DFT results

compound; symmetry; theory; result
CsAc(SO4)2; P21/m, #11; r²SCAN; "hole mass (at 7° from a) 3.6 m_e; hole mass (at 7° from the normal to the ab plane) 10 m_e; hole mass (along b) 21 m_e"
RbUBr4; C2/c, #15; r²SCAN+U; "hole mass (along c) 0.092 m_e; hole mass (normal to the bc plane) 9.1 m_e; hole mass (along b) 10 m_e"
MgInAlF6; P312, #149; r²SCAN; "hole mass (in the ab plane) 2.1 m_e; hole mass (along c) 1.4 m_e"
Cr2MoO8; Cmm2; r²SCAN+U+rVV10; "hole mass (along a) 4.4 m_e; hole mass (along c) 26 m_e"
KAg2AsBr6; R3; r²SCAN+rVV10; "hole mass (in the ab plane) 1.8 m_e; hole mass (along c) 1.2 m_e"
Sr2InRh3O8; R3m, #160; r²SCAN; "hole mass (in the ab plane) 2.7 m_e; hole mass (along c) 36 m_e"
Rb3LiTh2S6; C2/m; r²SCAN+rVV10; "hole mass (along b) 2.3 m_e; hole mass (at 3° from a) 2.3 m_e; hole mass (at 3° from the normal to the ab plane) 8.4 m_e"
NaSrYCl6; P-31c, #163; r²SCAN+rVV10; "hole mass (in the ab plane) 6.5 m_e; hole mass (along c) 1.2 m_e"
C15H18N2O5; P-1; r²SCAN+rVV10; hole mass (along a) 8.1 m_e
LiTl(NO3)2; C2/c, #15; r²SCAN; "hole mass (at 24° from the normal to the ab plane) 2.7 m_e; hole mass (at 6° from [10−1]) 7.1 m_e; hole mass (along b) 7.5 m_e"
K2Mn(SO4)F3; P21/c, #14; r²SCAN+U; "hole mass (at 19° from a) 2.9 m_e; hole mass (at 19° from the normal to the ab plane) 13 m_e"
KSr2OsO5; Immm, #71; r²SCAN; "hole mass (along b) 8.8 m_e; hole mass (along a) 14 m_e; hole mass (along c) 18 m_e"
RaPuF6; R-3m, #166; r²SCAN; "hole mass (in the ab plane) 42 m_e; hole mass (along c) 39 m_e"
Na3TeO3F3; R3, #146; r²SCAN; hole mass (in the ab plane) 8.5 m_e
LiCaMnCl5; C2/c, #15; r²SCAN+U+rVV10; "hole mass (along a) 5.2 m_e; hole mass (along b) 6.0 m_e"
Ba3Bi2O; Pbam, #55; r²SCAN+rVV10; "hole mass (along c) 0.28 m_e; hole mass (along a) 1.2 m_e; hole mass (along b) 3.0 m_e"
K3Na3VCl8; R-3m, #166; r²SCAN+U+rVV10; "hole mass (in the ab plane) 31 m_e; hole mass (along c) 36 m_e"
Cs2IrF6; P-3m1, #164; r²SCAN; hole mass (in the ab plane) 32 m_e
Ba4SnF10; I4/m, #87; r²SCAN; hole mass (along c) 2.5 m_e
CsYBeSe3; Cmcm, #63; r²SCAN+rVV10; "hole mass (along a) 0.26 m_e; hole mass (along c) 2.9 m_e; hole mass (along b) 5.2 m_e"
V3SeCl7; Cm, #8; r²SCAN+U+rVV10; "hole mass (along c) 2.7 m_e; hole mass (along b) 7.5 m_e"
Na3Y3HfSe8; R-3m, #166; r²SCAN+rVV10; "hole mass (in the ab plane) 0.49 m_e; hole mass (along c) 4.9 m_e"
AuAlTe2; I-42m, #121; r²SCAN+rVV10; "hole mass (in the ab plane) 0.33 m_e; hole mass (along c) 1.7 m_e"
Ba3H2As4O14; C2/c, #15; r²SCAN; "hole mass (at 13° from a) 20 m_e; hole mass (at 13° from the normal to the ab plane) 40 m_e; hole mass (along b) 43 m_e"
C4H4ON2S; P-1; r²SCAN+rVV10; "hole mass (at 23° from [1−11]) 2.6 m_e; hole mass (at 8° from [011]) 6.8 m_e; hole mass (at 26° from [110]) 9.2 m_e"
K2CaHfSe4; P2/m, #10; r²SCAN+rVV10; "hole mass (along b) 0.25 m_e; hole mass (at 2° from a) 0.90 m_e; hole mass (at 2° from the normal to the ab plane) 2.8 m_e"
KNaCo2Br8; P1; r²SCAN+U+rVV10; "hole mass (at 2° from c) 5.0 m_e; hole mass (at 3° from the normal to the bc plane) 9.3 m_e; hole mass (at 3° from b) 11 m_e"
Cs2HgWCl6; R-3m, #166; r²SCAN+U+rVV10; "hole mass (in the ab plane) 1.3 m_e; hole mass (along c) 0.49 m_e"
NbO2I; Pnma, #62; r²SCAN+rVV10; "hole mass (along c) 0.45 m_e; hole mass (along b) 1.7 m_e; hole mass (along a) 2.5 m_e"
C10H13ClN3O3P; P-1, #2; r²SCAN+rVV10; "hole mass (at 4° from a) 4.2 m_e; hole mass (at 5° from the normal to the ab plane) 43 m_e"
Sr2UPuO6; P21/c; r²SCAN+U; "hole mass (at 2° from c) 14 m_e; hole mass (along b) 41 m_e"
Ca3Mg2Cu2As4; P-3m1, #164; r²SCAN; "hole mass (in the ab plane) 0.19 m_e; hole mass (along c) 13 m_e"